Task: estimate the PBEsol ΔSCF on r2SCAN+rVV10 geometries result for a surface O atom (bonded to H and Si, and to Hf of the adsorbate; donating an H bond to N; level with the adsorbate-free surface's top heavy atom) beside the adsorbed product of the step O-Hf(C5H5)(NMe2)2* + O3 → O-Hf(NMe2)2(C5H5O3)* (earlier: HfCp(NMe2)3 binds at O-H and loses NMe2 as HNMe2) on SiO₂(101) (α-cristobalite, single SiOH: 4.9 nm⁻²) (adsorbate coverage of 0.61 per nm²) (remark: its lab check passed, but had no case like this; the product may have lower forms).
Answer: core-level O 1s binding energy (from the vacuum level of the adsorbate-free surface, calibrated to one measured line) 538.54 eV and core-level O 1s binding-energy shift (relative to the substrate's own line) 0.60 eV

Q: What does HSE06 ΔSCF on r2SCAN+rVV10 geometries give for a surface O atom (bonded to 3 Al, and to Hf of the adsorbate; 0.1 Å below the adsorbate-free surface's top heavy atom; one of 3 alike) beside the adsorbed product of the step Hf(NEtMe)4 → Hf(NEtMe)3* + NEtMe* on bare, unpassivated (0001) surface of the α polymorph of Al₂O₃ (adsorbate coverage of 0.73 per nm²) (remark: its lab check passed, but had no case like this; the product may have lower forms)?
A: The core-level O 1s binding energy (from the vacuum level of the adsorbate-free surface, calibrated to one measured line) is 535.68 eV and the core-level O 1s binding-energy shift (relative to the substrate's own line) is 0.44 eV.

Q: What does PBEsol ΔSCF on r2SCAN+rVV10 geometries give for a surface O atom (bonded to 2 Hf, and to Hf of the adsorbate; 0.6 Å below the adsorbate-free surface's top heavy atom; one of 2 alike) beside the adsorbed product of the step O-H* + Hf(NEtMe)4 → O-Hf(NEtMe)3* + HNEtMe on hydroxylated (001) face of monoclinic-phase HfO₂ bearing 7.6 bridging OH groups per square nanometer (adsorbate coverage of 0.95 per nm²) (remark: its lab check passed, but had no case like this; the product may have lower forms)?
A: The core-level O 1s binding energy (from the vacuum level of the adsorbate-free surface, calibrated to one measured line) is 534.95 eV and the core-level O 1s binding-energy shift (relative to the substrate's own line) is -0.46 eV.

Q: What does PBEsol ΔSCF on r2SCAN+rVV10 geometries give for an O atom (bonded to Ru, and to Zn of the surface) of intact adsorbed RuO4 on bare a-InGaZnO₄ (adsorbate coverage of 0.86 per nm²) (remark: its lab check passed, but had no case like this; one small patch, and a learned potential made the glass; less sure, as electrons probably drifted into a level that the hole pulls down)?
A: The core-level O 1s binding energy (from the vacuum level of the adsorbate-free surface, calibrated to one measured line) is 536.83 eV and the core-level O 1s binding-energy shift (relative to the substrate's own line) is 0.74 eV.

Task: estimate the RPBE ΔSCF on r2SCAN+rVV10 geometries result for an O atom (in C8H8O2Ru; bonded to C; one of 2 alike) of reacted tricarbonyl(1,3-cyclohexadiene)ruthenium (split into C8H8O2Ru (on Cu) and CO (on Cu)) on clean (111) surface of copper (adsorbate coverage of 1.14 per nm²) (remark: its lab check passed, but had no case like this; other products may be lower).
Answer: core-level O 1s binding energy (from the Fermi level, calibrated to one measured line) 531.98 eV

Task: estimate the HSE06 ΔSCF on r2SCAN+rVV10 geometries result for an O atom (in ClMoO2; bonded to Mo; one of 2 alike) of the adsorbed product of the step Si-H* + MoO2Cl2 → Si-MoO2Cl* + HCl on Si(100)-(2×1):H with H–Si–Si–H dimers (adsorbate coverage of 0.85 per nm²) (remark: its lab check passed, but had no case like this; the product may have lower forms; less sure, as electrons probably drifted into a level that the hole pulls down).
Answer: core-level O 1s binding energy (from the vacuum level of the adsorbate-free surface, calibrated to one measured line) 535.22 eV

Task: estimate the r2SCAN ΔSCF on r2SCAN+rVV10 geometries result for a surface O atom (bonded to H and Zn, and to In of the adsorbate; donating an H bond to O; 0.6 Å above the adsorbate-free surface's top heavy atom) beside the adsorbed product of the step O-InMe2* + H2O → O-InMe(OH)* + CH4 (earlier: InMe3 binds at O-H and loses Me as CH4) on hydroxylated wurtzite ZnO(0001) (5.6 bridging OH/nm²) (adsorbate coverage of 0.92 per nm²) (remark: its lab check passed, but had no case like this; the slab has an unscreened polarization field; the slab's own field lowers the top's lines by roughly 0.2 eV against the substrate's; the product may have lower forms).
Answer: core-level O 1s binding energy (from the vacuum level of the adsorbate-free surface, calibrated to one measured line) 534.53 eV, core-level O 1s binding-energy shift (relative to the substrate's own line) 1.26 eV and initial-state part of the O 1s shift (relative to the substrate's own line) 0.25 eV

Task: estimate the r2SCAN ΔSCF on HSE06 geometries result for the mean line of the regular O atoms inside the amorphous Al2O3 in a stack of amorphous Al2O3 on amorphous SiO2 (remark: one small model of the interface).
Answer: core-level O 1s binding energy (from the valence band maximum of amorphous Al2O3, calibrated to one measured line) 529.46 eV